Calculated properties

We ran r²SCAN+U on CsTlTi4V6O24 [R-3] and found that its cell volume per atom is 15 Å3/atom.
When monoclinic Cs₂SiSnTe₄ [P2₁/c] (temperature: 300) is calculated with Boltzmann equation in r²SCAN+rVV10, the lattice thermal conductivity (κxx + κyy + κzz)/3 at 300 K (r2SCAN, BTE) is 0.22 W/(m·K), the smallest principal value of the lattice thermal conductivity tensor at 300 K from the Boltzmann transport equation with r²SCAN is 0.21 W/(m·K), the κL anisotropy (max/min) at 300 K from the r²SCAN phonon BTE is 1.08, the mean relative phonon linewidth at 300 K (dispersion-corrected r2SCAN) is 4.8 % and the off-diagonal share of the phonon thermal conductivity at 300 K (r2SCAN including dispersion interactions) is 48 %.
When InO(NO3) [P-1] is calculated with r²SCAN+rVV10, the bulk modulus is 34 GPa.
We ran r²SCAN+rVV10 on the rhombohedral Br₆GeNa₂Sn(112̄6) surface [R3] and found that its E_surf is 0.2 J/m^2.
We ran strained cells' stresses (r²SCAN+rVV10) on orthorhombic CuNa₂Sb [Cmcm] (temperature: 600, bands: hse06, carriers: holes, doping: 19) and found that its longitudinal modulus CL as entered in AMSET is 52 GPa.
We ran Boltzmann equation in PET-MAD, on a structure that the potential relaxed and DFT didn't on orthorhombic BaNbSe₄Ta [Pbcm] (temperature: 300) and found that its off-diagonal fraction κOD/κL at 300 K (phonon Boltzmann transport, MLFF) is 2.98 %, its fractional four-phonon scattering rate Γ4/Γ_tot of heat-carrying phonons at 300 K from the Boltzmann transport equation (BTE) using an ML interatomic potential is 3.7 %, its κ-weighted median phonon MFP (MLIP, BTE, 300 K) is 48.5 nm, its a-axis lattice thermal conductivity at 300 K (BTE, machine-learned potential) is 3.95 W/(m·K), its BTE-calculated LTC along the b axis at 300 K using a machine-learning force field (MLFF) is 1.98 W/(m·K) and its phonon thermal conductivity along the c axis at 300 K from the BTE with an ML potential is 3.07 W/(m·K).
We ran r²SCANh on tetragonal As₂OSr₄ [I4/mmm] (remark: without LO-TO splitting) and found that its highest Γ-point phonon frequency is 360 cm-1.
We ran r²SCAN+rVV10 on orthorhombic CdMg₂Se₅Zn₂ [Imm2] and found that its bulk modulus is 57 GPa.
We ran r²SCAN+rVV10 on the rhombohedral In₃Te(101̄4) surface [R3̄m] and found that its E_surf is 0.4 J/m^2.
When triclinic O₇Si₂V₂ [P1̄] is calculated with r²SCAN+U, the elastic shear modulus is 80 GPa and the E is 209 GPa.
When cubic Cu₉Si₂Zn₂ [I4̄3m] is calculated with r²SCAN, the calculated band gap Eg is 0.0 eV.
When Dy3YO6 [Ia-3] is calculated with HSE (remark: 4f levels left out), the calculated direct band gap is 5.59 eV and the calculated electronic band gap Eg with SOC included is 5.54 eV.